At the r²SCAN level, triclinic Ta₂V₄W₅ (space group P1̄) shows a closest V–W contact distance of 2.60 Å, a closest Ta–V contact distance of 2.66 Å and a distance between nearest tungsten atoms of 2.68 Å.

At the r²SCAN level, La2RhPd3Sb4 (space group P-4m2) shows a closest Pd–Sb contact distance of 2.61 Å, a closest Rh–Sb contact distance of 2.67 Å and a closest La–Rh contact distance of 3.43 Å.

At the r²SCAN level, RbSbF6 (space group R-3) shows a closest Sb–F contact distance of 1.90 Å and a closest Rb–F contact distance of 2.95 Å.

At the r²SCAN level, monoclinic SrPd₃Si₂ (space group C2/m) shows a closest Pd–Si contact distance of 2.37 Å, a distance between nearest silicon atoms of 2.39 Å and a closest Sr–Pd contact distance of 3.26 Å.

At the r²SCAN level, tetragonal LaGaO₃ (space group I4/mcm) shows a closest Ga–O contact distance of 1.96 Å and a closest La–O contact distance of 2.50 Å.

At the r²SCAN level, hexagonal Hf₄Ti₃ (space group P6₃/m) shows a distance between nearest titanium atoms of 2.92 Å, a closest Hf–Ti contact distance of 2.96 Å and a distance between nearest hafnium atoms of 3.05 Å.

According to r²SCAN, hexagonal MgPd₆Si₄ (space group P6̄m2) has a closest Pd–Si contact distance of 2.40 Å and a closest Mg–Si contact distance of 2.95 Å.

According to r2SCAN+U, trigonal Rb₃Li₂UBr₉ (space group P3̄m1) has a closest Li–Br contact distance of 2.50 Å, a closest U–Br contact distance of 2.78 Å and a closest Rb–Br contact distance of 3.54 Å.

According to r²SCAN, orthorhombic LaNiAuAl₅ (space group Imm2) has a closest Ni–Al contact distance of 2.27 Å, a closest Au–Al contact distance of 2.47 Å and a closest La–Ni contact distance of 3.21 Å.

At the r2SCAN+rVV10 level, SmSBr (space group Pmmn) shows a closest Sm–S contact distance of 2.77 Å and a closest Sm–Br contact distance of 2.87 Å.

According to r2SCAN+rVV10, Li2Tl3InBr6 (space group C2/m) has a closest Li–Br contact distance of 2.62 Å, a closest Tl–Br contact distance of 3.07 Å and a closest In–Br contact distance of 3.17 Å.

According to r2SCAN+rVV10, monoclinic YAlTe₂ (space group Pm) has a closest Al–Te contact distance of 2.67 Å and a closest Y–Al contact distance of 3.11 Å.